Computed values

CaRh2GaSi in I4mm, #107 | DFT-r2SCAN | density of states within about 0.2 eV of the Fermi level: 0.392 states/eV per atom
Pt2Sn3 in R-3c, (10-11) surface, 8.3 Å film | DFT-PBEsol (remark: doubtful) | density of states within about 0.2 eV of the Fermi level: 0.525 states/eV per atom
TiWMoAl in F-43m, #216, (110) facet, 4.4 Å film | SOGGA | density of states within about 0.2 eV of the Fermi level: 1.067 states/eV per atom
Zr4AlC2Sb in P-6m2, (11-20) surface, 5.0 Å film | DFT-r2SCAN | density of states within about 0.2 eV of the Fermi level: 0.586 states/eV per atom
YPd3Au4 in I4/mmm, #139, (100) facet, 4.1 Å film | DFT-HSE06 (remark: doubtful) | density of states within about 0.2 eV of the Fermi level: 0.336 states/eV per atom
Co5Ni2, thin film exposing the (001) face, about 11 Å thick ({210} on the underlying cubic axes) | HISS (remark: doubtful: the run may have ended in a false, metastable or unconverged electronic or spin state) | density of states within about 0.2 eV of the Fermi level: 0.112 states/eV per atom | spin polarisation near the Fermi level: 88.72 % | largest spin moment on one atom: 2.323 μB
VPt4Pd2 in C2/m, #12 | DFT-HSE06 | density of states within about 0.2 eV of the Fermi level: 0.677 states/eV per atom
Ca3Au4Ge2 in C2/m, #12, (110) facet, 8.2 Å film | optB88-vdW | density of states within about 0.2 eV of the Fermi level: 0.416 states/eV per atom